scalar-relativistic r2SCAN gives the isolated neutral Cr–Rb diatomic system (lowest electronic state found, the interaction energy over the bare nuclei's repulsion) (remark: not checked against measurements) a screening function of the repulsive pair potential at 0.6 Å of 0.0400, a screening function of the repulsive pair potential at 0.7 Å of 0.0280, a screening function of the repulsive pair potential at 0.8 Å of 0.0195, a screening function of the repulsive pair potential at 0.9 Å of 0.0136, a screening function of the repulsive pair potential at 1 Å of 0.00965 and a screening function of the repulsive pair potential at 1.1 Å of 0.00690.

scalar-relativistic r2SCAN gives an isolated pair of neutral S and Co atoms (lowest electronic state found, the interaction energy over the bare nuclei's repulsion) (remark: not checked against measurements) a screening function of the repulsive pair potential at 0.5 Å of 0.0672, a screening function of the repulsive pair potential at 0.6 Å of 0.0465 and a screening function of the repulsive pair potential at 0.7 Å of 0.0308.

scalar-relativistic r2SCAN predicts that the isolated neutral As–Os diatomic system (lowest electronic state found, the interaction energy over the bare nuclei's repulsion) (remark: not checked against measurements) has a screening function of the repulsive pair potential at 0.35 Å of 0.0834, a screening function of the repulsive pair potential at 0.4 Å of 0.0651, a screening function of the repulsive pair potential at 0.45 Å of 0.0516, a screening function of the repulsive pair potential at 0.5 Å of 0.0411, a screening function of the repulsive pair potential at 0.6 Å of 0.0258 and a screening function of the repulsive pair potential at 0.7 Å of 0.0166.

scalar-relativistic r2SCAN predicts that the isolated neutral P–Kr diatomic system (lowest electronic state found, the interaction energy over the bare nuclei's repulsion) (remark: not checked against measurements) has a screening function of the repulsive pair potential at 0.2 Å of 0.260, a screening function of the repulsive pair potential at 0.25 Å of 0.201, a screening function of the repulsive pair potential at 0.3 Å of 0.157, a screening function of the repulsive pair potential at 0.35 Å of 0.125, a screening function of the repulsive pair potential at 0.4 Å of 0.103 and a screening function of the repulsive pair potential at 0.45 Å of 0.0856.

scalar-relativistic r2SCAN gives the isolated neutral Y–Mo diatomic system (lowest electronic state found, the interaction energy over the bare nuclei's repulsion) (remark: not checked against measurements) a screening function of the repulsive pair potential at 1.3 Å of 0.00254, a screening function of the repulsive pair potential at 1.4 Å of 0.00165, a screening function of the repulsive pair potential at 1.5 Å of 0.00103, a screening function of the repulsive pair potential at 1.6 Å of 0.000603, a screening function of the repulsive pair potential at 1.8 Å of 0.000140 and a screening function of the repulsive pair potential at 2 Å of -6.4e-05.

scalar-relativistic r2SCAN predicts that the isolated neutral Ne–Mg diatomic system (lowest electronic state found, the interaction energy over the bare nuclei's repulsion) (remark: not checked against measurements) has a screening function of the repulsive pair potential at 1.4 Å of 0.00399, a screening function of the repulsive pair potential at 1.5 Å of 0.00284, a screening function of the repulsive pair potential at 1.6 Å of 0.00209, a screening function of the repulsive pair potential at 1.8 Å of 0.00127, a screening function of the repulsive pair potential at 2 Å of 0.000858 and a screening function of the repulsive pair potential at 2.2 Å of 0.000615.

scalar-relativistic r2SCAN gives an isolated pair of neutral Y and Ru atoms (lowest electronic state found, the interaction energy over the bare nuclei's repulsion) (remark: not checked against measurements) a screening function of the repulsive pair potential at 0.7 Å of 0.0238, a screening function of the repulsive pair potential at 0.8 Å of 0.0165, a screening function of the repulsive pair potential at 0.9 Å of 0.0111, a screening function of the repulsive pair potential at 1 Å of 0.00735, a screening function of the repulsive pair potential at 1.1 Å of 0.00482 and a screening function of the repulsive pair potential at 1.2 Å of 0.00311.

scalar-relativistic r2SCAN gives an isolated pair of neutral As and Xe atoms (lowest electronic state found, the interaction energy over the bare nuclei's repulsion) (remark: not checked against measurements) a screening function of the repulsive pair potential at 0.7 Å of 0.0238, a screening function of the repulsive pair potential at 0.8 Å of 0.0166, a screening function of the repulsive pair potential at 0.9 Å of 0.0116, a screening function of the repulsive pair potential at 1 Å of 0.00836, a screening function of the repulsive pair potential at 1.1 Å of 0.00616 and a screening function of the repulsive pair potential at 1.2 Å of 0.00460.

scalar-relativistic r2SCAN predicts that an isolated pair of neutral Li and Xe atoms (lowest electronic state found, the interaction energy over the bare nuclei's repulsion) (remark: not checked against measurements) has a screening function of the repulsive pair potential at 2.4 Å of 0.000478, a screening function of the repulsive pair potential at 2.6 Å of 0.000298, a screening function of the repulsive pair potential at 2.8 Å of 0.000198, a screening function of the repulsive pair potential at 3 Å of 0.000138, a screening function of the repulsive pair potential at 3.25 Å of 8.59e-05 and a screening function of the repulsive pair potential at 3.5 Å of 4.54e-05.

scalar-relativistic r2SCAN gives the isolated neutral Sc–Pt diatomic system (lowest electronic state found, the interaction energy over the bare nuclei's repulsion) (remark: not checked against measurements; lacks spin-orbit coupling, which matters here) a screening function of the repulsive pair potential at 1.6 Å of 0.000133, a screening function of the repulsive pair potential at 1.8 Å of -0.000260 and a screening function of the repulsive pair potential at 2 Å of -0.000439.

scalar-relativistic r2SCAN predicts that the isolated neutral P–Pt diatomic system (lowest electronic state found, the interaction energy over the bare nuclei's repulsion) (remark: not checked against measurements; lacks spin-orbit coupling, which matters here) has a screening function of the repulsive pair potential at 1.6 Å of 0.000135, a screening function of the repulsive pair potential at 1.8 Å of -0.000339 and a screening function of the repulsive pair potential at 2 Å of -0.000506.

scalar-relativistic r2SCAN predicts that the isolated neutral Se–Pb diatomic system (lowest electronic state found, the interaction energy over the bare nuclei's repulsion) (remark: not checked against measurements) has a screening function of the repulsive pair potential at 0.35 Å of 0.0834, a screening function of the repulsive pair potential at 0.4 Å of 0.0659, a screening function of the repulsive pair potential at 0.45 Å of 0.0523, a screening function of the repulsive pair potential at 0.5 Å of 0.0414, a screening function of the repulsive pair potential at 0.6 Å of 0.0267 and a screening function of the repulsive pair potential at 0.7 Å of 0.0181.

scalar-relativistic r2SCAN gives an isolated pair of neutral Ag and Te atoms (lowest electronic state found, the interaction energy over the bare nuclei's repulsion) (remark: not checked against measurements) a screening function of the repulsive pair potential at 0.8 Å of 0.0155, a screening function of the repulsive pair potential at 0.9 Å of 0.0111, a screening function of the repulsive pair potential at 1 Å of 0.00790, a screening function of the repulsive pair potential at 1.1 Å of 0.00554, a screening function of the repulsive pair potential at 1.2 Å of 0.00385 and a screening function of the repulsive pair potential at 1.3 Å of 0.00267.

scalar-relativistic r2SCAN gives the isolated neutral Cu–Zr diatomic system (lowest electronic state found, the interaction energy over the bare nuclei's repulsion) (remark: not checked against measurements) a screening function of the repulsive pair potential at 0.25 Å of 0.175, a screening function of the repulsive pair potential at 0.3 Å of 0.135, a screening function of the repulsive pair potential at 0.35 Å of 0.106, a screening function of the repulsive pair potential at 0.4 Å of 0.0842, a screening function of the repulsive pair potential at 0.45 Å of 0.0674 and a screening function of the repulsive pair potential at 0.5 Å of 0.0547.

scalar-relativistic r2SCAN predicts that the isolated neutral Na–Kr diatomic system (lowest electronic state found, the interaction energy over the bare nuclei's repulsion) (remark: not checked against measurements) has a screening function of the repulsive pair potential at 3 Å of 6.44e-05, a screening function of the repulsive pair potential at 3.25 Å of 3.95e-05 and a screening function of the repulsive pair potential at 3.5 Å of 2.32e-05.

scalar-relativistic r2SCAN predicts that the isolated neutral F–La diatomic system (lowest electronic state found, the interaction energy over the bare nuclei's repulsion) (remark: not checked against measurements; r2SCAN's free La atom has a configuration that isn't the lowest in CCSD(T)) has a screening function of the repulsive pair potential at 0.8 Å of 0.0215, a screening function of the repulsive pair potential at 0.9 Å of 0.0141, a screening function of the repulsive pair potential at 1 Å of 0.00899, a screening function of the repulsive pair potential at 1.1 Å of 0.00558, a screening function of the repulsive pair potential at 1.2 Å of 0.00331 and a screening function of the repulsive pair potential at 1.3 Å of 0.00176.

scalar-relativistic r2SCAN predicts that an isolated pair of neutral H and Pb atoms (lowest electronic state found, the interaction energy over the bare nuclei's repulsion) (remark: not checked against measurements) has a screening function of the repulsive pair potential at 0.3 Å of 0.142, a screening function of the repulsive pair potential at 0.35 Å of 0.115 and a screening function of the repulsive pair potential at 0.4 Å of 0.0932.

scalar-relativistic r2SCAN predicts that an isolated pair of neutral Zr and Pd atoms (lowest electronic state found, the interaction energy over the bare nuclei's repulsion) (remark: not checked against measurements; r2SCAN's free Zr atom has a configuration that isn't the lowest in CCSD(T)) has a screening function of the repulsive pair potential at 1 Å of 0.00715, a screening function of the repulsive pair potential at 1.1 Å of 0.00480, a screening function of the repulsive pair potential at 1.2 Å of 0.00322, a screening function of the repulsive pair potential at 1.3 Å of 0.00212, a screening function of the repulsive pair potential at 1.4 Å of 0.00135 and a screening function of the repulsive pair potential at 1.5 Å of 0.000808.

scalar-relativistic r2SCAN predicts that the isolated neutral K–Ta diatomic system (lowest electronic state found, the interaction energy over the bare nuclei's repulsion) (remark: not checked against measurements) has a screening function of the repulsive pair potential at 0.3 Å of 0.120, a screening function of the repulsive pair potential at 0.35 Å of 0.0934, a screening function of the repulsive pair potential at 0.4 Å of 0.0735, a screening function of the repulsive pair potential at 0.45 Å of 0.0579, a screening function of the repulsive pair potential at 0.5 Å of 0.0460 and a screening function of the repulsive pair potential at 0.6 Å of 0.0304.

scalar-relativistic r2SCAN gives the isolated neutral Sc–La diatomic system (lowest electronic state found, the interaction energy over the bare nuclei's repulsion) (remark: not checked against measurements) a screening function of the repulsive pair potential at 0.7 Å of 0.0251, a screening function of the repulsive pair potential at 0.8 Å of 0.0181 and a screening function of the repulsive pair potential at 0.9 Å of 0.0134.

scalar-relativistic r2SCAN predicts that an isolated pair of neutral Ga and Cd atoms (lowest electronic state found, the interaction energy over the bare nuclei's repulsion) (remark: not checked against measurements) has a screening function of the repulsive pair potential at 1.3 Å of 0.00261, a screening function of the repulsive pair potential at 1.4 Å of 0.00182, a screening function of the repulsive pair potential at 1.5 Å of 0.00128, a screening function of the repulsive pair potential at 1.6 Å of 0.000887, a screening function of the repulsive pair potential at 1.8 Å of 0.000413 and a screening function of the repulsive pair potential at 2 Å of 0.000169.

scalar-relativistic r2SCAN gives the isolated neutral Ti–In diatomic system (lowest electronic state found, the interaction energy over the bare nuclei's repulsion) (remark: not checked against measurements) a screening function of the repulsive pair potential at 0.6 Å of 0.0397, a screening function of the repulsive pair potential at 0.7 Å of 0.0264, a screening function of the repulsive pair potential at 0.8 Å of 0.0183 and a screening function of the repulsive pair potential at 0.9 Å of 0.0131.

scalar-relativistic r2SCAN gives an isolated pair of neutral Mo and Ag atoms (lowest electronic state found, the interaction energy over the bare nuclei's repulsion) (remark: not checked against measurements) a screening function of the repulsive pair potential at 0.7 Å of 0.0237, a screening function of the repulsive pair potential at 0.8 Å of 0.0158, a screening function of the repulsive pair potential at 0.9 Å of 0.0106, a screening function of the repulsive pair potential at 1 Å of 0.00723, a screening function of the repulsive pair potential at 1.1 Å of 0.00503 and a screening function of the repulsive pair potential at 1.2 Å of 0.00355.

scalar-relativistic r2SCAN predicts that the isolated neutral In–Sn diatomic system (lowest electronic state found, the interaction energy over the bare nuclei's repulsion) (remark: not checked against measurements) has a screening function of the repulsive pair potential at 2.4 Å of -9.83e-05.